Calculated properties

With LAK on r²SCAN geometries, we obtain for an O atom (bonded to 1 In and 2 Ga; 2.82 Å from the defect) at an O vacancy (charge +2; the missing O was bonded to 2 Ga and 1 Zn; nearest metals Ga at 2.0 Å, Ga at 2.3 Å, Ga at 2.6 Å, Zn at 2.7 Å and In at 3.4 Å) in non-crystalline In–Ga–Zn oxide with [In]:[Ga]:[Zn] = 1:4:1 (remark: such values missed their lab check; a learned potential made the glass; includes a lasting rearrangement of the glass) a ¹⁷O quadrupole coupling C_Q (eQV_zz/h) of 5.67 MHz.
Calculations on an O atom (bonded to 3 Ga at 1.87 to 2.05 Å) in amorphous ternary oxide containing indium and gallium in a mole ratio of 1 to 5 (defect-free, quenched sample 8) with r²SCAN with semicore states (remark: such values missed their lab check; a learned potential made the glass) yield a ¹⁷O quadrupole coupling C_Q (eQV_zz/h) of 4.78 MHz.
With r²SCAN, we obtain for an O atom (bonded to 2 In and 2 Zn; 3.21 Å from the defect) at interstitial H (charge +1; as a hydroxyl; nearest metals In at 2.6 Å, In at 2.7 Å, In at 2.7 Å, Zn at 2.8 Å and In at 2.9 Å) in amorphous ternary oxide containing indium and zinc in a mole ratio of 2 to 1 (remark: such values missed their lab check; a learned potential made the glass; includes a lasting rearrangement of the glass) a ¹⁷O quadrupole coupling C_Q (eQV_zz/h) of 4.24 MHz and a η (EFG) of 0.78.
With HSE06 on r²SCAN geometries, we obtain for an O atom (bonded to 3 In and 1 Ga; 3.16 Å from the defect) at interstitial H (charge -1; as H on metal; nearest metals In at 1.8 Å, In at 1.9 Å, Zn at 2.7 Å, Zn at 3.0 Å and In at 3.2 Å) in amorphous In-Ga-Zn oxide (In:Ga:Zn = 2:1:1) (remark: such values missed their lab check; a learned potential made the glass; usually not the lowest form at this charge) a ¹⁷O quadrupole coupling C_Q (eQV_zz/h) of 4.21 MHz.
With r²SCAN, we obtain for an O atom (bonded to 3 Ga; 2.10 Å from the defect) at an O vacancy holding two H (charge +2; as one H on metal and a hydroxyl; the missing O was bonded to 3 Ga; nearest metals Ga at 1.8 Å, Ga at 1.9 Å, Ga at 2.3 Å, Ga at 3.0 Å and Ga at 3.7 Å) in glassy Ga₂O₃ (remark: such values missed their lab check; a learned potential made the glass) a ¹⁷O quadrupole coupling C_Q (eQV_zz/h) of 5.94 MHz and a η (EFG) of 0.11.
With HSE06 on r²SCAN geometries, we obtain for an O atom (bonded to 2 In, 1 Ga and 1 Zn; 3.19 Å from the defect) at interstitial H (charge -1; as H on metal; nearest metals In at 1.8 Å, In at 2.0 Å, Ga at 3.2 Å, Zn at 3.3 Å and Ga at 3.5 Å) in non-crystalline In–Ga–Zn oxide with [In]:[Ga]:[Zn] = 3:1:1 (remark: such values missed their lab check; a learned potential made the glass; usually not the lowest form at this charge) a ¹⁷O quadrupole coupling C_Q (eQV_zz/h) of -2.67 MHz.
With r²SCAN, we obtain for an O atom (bonded to 3 Ga; 3.14 Å from the defect) at an O vacancy holding two H (charge +2; as one H on metal and a hydroxyl; the missing O was bonded to 2 In and 1 Ga; nearest metals Ga at 1.9 Å, In at 2.3 Å, In at 2.4 Å, In at 3.4 Å and Ga at 3.5 Å) in amorphous ternary oxide containing indium and gallium in a mole ratio of 1 to 2 (remark: such values missed their lab check; a learned potential made the glass; includes a lasting rearrangement of the glass) a ¹⁷O quadrupole coupling C_Q (eQV_zz/h) of 5.44 MHz and a η (EFG) of 0.15.
Calculations on an O atom (bonded to 3 In; to 3 In and 1 Zn without the defect; 1.98 Å from the defect) at interstitial H (charge -1; as a hydroxyl; nearest metals In at 2.4 Å, In at 2.5 Å, Zn at 2.6 Å, Zn at 2.8 Å and In at 3.0 Å) in amorphous ternary oxide containing indium and zinc in a mole ratio of 1 to 3 with LAK on r²SCAN geometries (remark: such values missed their lab check; a learned potential made the glass; it may ionize in a larger cell; metals trap two of the electrons, and in HSE06 such forms are almost never as stable as charge +1; the sign means little, as η is near 1) yield a ¹⁷O quadrupole coupling C_Q (eQV_zz/h) of 3.60 MHz.